Simulation summary

According to DFT-LDA, Se substituting for P in CdSnPSb (space group R3m) (1 in 7) (remark: doubtful: it includes the strain energy of another functional's geometry) has an energy of substitution of -0.87 eV.
According to DFT (PBE), a NbTaC<sub>2</sub>(110) slab (space group P4/mmm) (11.2 Å film) has a surface energy of 1.53 J m-2.
At the HSE06@PBE level, a rutile GeO<sub>2</sub>(001) slab (space group P4<sub>2</sub>/mnm) (5.8 Å film) shows an ionisation energy of 9.47 eV.
At the DFT (PBE) level, a gallium-for-iron substitution in FeCoPd<sub>2</sub> (space group Pmmm) (1 in 8) shows a D(E) averaged from about 0.4 eV below to about 0.4 eV above E<sub>F</sub> of 0.977 states/eV per atom, a spin polarisation near the Fermi level of -68.38 %, a total magnetic moment per cell of 41.72 Bohr magnetons and a largest on-site spin moment of 3.085 Bohr magnetons.
At the DFT (PBEsol) level, an arsenic-for-carbon substitution (site 3 of 5) in SnSi<sub>4</sub>C<sub>5</sub> (space group R3m) (1 in 20) (remark: doubtful: it includes the strain energy of another functional's geometry) shows an energy of substitution of 2.24 eV.
According to SevenNet-l3i5 (machine-learned potential), GeHfN2O (space group Cm) has an E<sub>f</sub> of -1.33 eV atom⁻¹.
At the r2SCAN+rVV10 level, a phosphorus-for-silicon substitution (next to 4 Si) in SiSn (space group P3m1) (1 in 12) (remark: doubtful: it includes the strain energy of another functional's geometry) shows an energy of substitution of 0.31 eV.
At the DFT (PBEsol) level, an arsenic-for-germanium substitution (site 1 of 5) in Si<sub>6</sub>CGe<sub>5</sub> (space group P3m1) (1 in 15) (remark: doubtful: it includes the strain energy of another functional's geometry) shows an energy of substitution of 0.26 eV.
At the DFT (PBEsol) level, a neutral O vacancy in a sheet of MgTiO3 (30-atom cell) (remark: doubtful) shows an electron affinity (EA) of 3.10 eV.
At the RPBE level, a SnSi<sub>2</sub>Ge<sub>3</sub>(100) slab (space group I-4m2) (4.0 Å film, hydrogen-capped) (remark: doubtful: it includes the strain energy of another functional's geometry) shows a surface formation energy with respect to the bulk and H<sub>2</sub> molecules of 0.145 J m-2.
At the DFT (PBEsol) level, a neutral Si vacancy in Mg2Si (space group Fm-3m) (24-atom cell, Mg-rich) shows a ΔE<sub>f</sub> of 1.49 eV.
According to LAK, Ag substituting for Sr in SrCu2O2 (space group Fddd) (1 in 6) (remark: doubtful) has a total magnetic moment per cell of 1 Bohr magnetons.
According to DFT (PBE), the (11-20) surface of Al2NP (space group P3m1) (3.5 Å film) has an electron affinity (EA) of 3.06 eV.
According to PBE+D3(BJ), a neutral selenium vacancy (site 3 of 3) in HfSeTe (space group P3m1) (36-atom cell, from the pure elements) has a ΔE<sub>f</sub> of 4.14 eV.
At the r2SCAN+rVV10 level, a lanthanum-for-cerium substitution in CeB<sub>6</sub> (space group Pm-3m) (1 in 4) (remark: doubtful) shows a D(E) averaged from about 0.4 eV below to about 0.4 eV above E<sub>F</sub> of 0.569 states/eV per atom, a spin polarisation near the Fermi level of 63.90 %, a total magnetic moment per cell of 1.811 Bohr magnetons and a largest on-site spin moment of 0.579 Bohr magnetons.
According to r2SCAN meta-GGA, the (001) face of karrooite (MgTi<sub>2</sub>O<sub>5</sub>) (10.0 Å film) has an electron affinity (EA) of 3.65 eV.
At the PBE+D3(BJ) level, BiAsSb<sub>2</sub>Se<sub>3</sub>Te<sub>3</sub> (space group Pm) shows an average distance between Bi and its 6 nearest neighbours of 2.982 Å and an average distance between As and its 6 nearest neighbours of 2.835 Å.
At the PBE+rVV10L level, Ca<sub>2</sub>SnO<sub>4</sub> (space group Pbam) (remark: doubtful: it includes the strain energy of another functional's geometry) shows an E<sub>f</sub> of -2.61 eV atom⁻¹.
Experimentally, undoped CuBr (cubic, F-43m) has a band gap of 2.94 eV (293 K). At the DFT (PBE) level, a sulfur-for-bromine substitution in zinc-blende CuBr (1 in 16) shows a theoretical maximum gap around the Fermi energy of 0.559 eV and a theoretical energy gap between occupied and unoccupied states of 0.000 eV.
At the rev-vdW-DF2 level, a freestanding sheet of PbSe (space group Cmcm) (4 layers) shows a cleavage energy E<sub>cl</sub> of 0.46 J m-2.
According to PET-MAD-S 1.6 (machine-learned potential), Ta<sub>3</sub>Zr<sub>2</sub>NbSn<sub>2</sub> (space group Pm) has an E<sub>f</sub> of -0.18 eV atom⁻¹.
At the r2SCAN meta-GGA level, a carbon-for-nitrogen substitution (next to 4 In and 2 Sc) in ScIn<sub>3</sub>N<sub>4</sub> (space group Pm-3m) (6.25% C) shows a theoretical maximum gap around the Fermi energy of 0.513 eV and a theoretical energy gap between occupied and unoccupied states of 0.000 eV.
At the PBE+D3(BJ) level, a bismuth-for-selenium substitution (next to 3 Nb) in WNbS<sub>2</sub>Se<sub>2</sub> (space group P3m1) (12.5% Bi) shows a D(E) averaged from about 0.4 eV below to about 0.4 eV above E<sub>F</sub> of 0.299 states/eV per atom.
According to r2SCAN meta-GGA, a fluorine-for-nitrogen substitution (site 2 of 4) in TiMo<sub>7</sub>N<sub>8</sub> (space group P3m1) (1 in 16) has an energy of substitution of -0.44 eV.